Calculated properties

We ran mBEEF on MoCu3Co2 (P-6m2) and found that its E_form is 0.2 eV/atom.

When Cd3Be2Te5 (Imm2, orthorhombic) is calculated with PET-OMat-S (machine-learned potential), the E_form is -0.4 eV/atom.

When MnCo2PdNi4 (P-4m2, tetragonal) is calculated with SevenNet-l3i5 (machine-learned potential), the E_form is 0.0 eV/atom.

We ran DFT-PBEsol on VAg (P2_1/m, monoclinic) and found that its E_form is 0.2 eV/atom.